tungsten titanium oxide WTiO₄ (P2₁/c)
functional: GGA-PBE
mean distance from the Ti site to its 6 nearest neighbours: 2.027 Å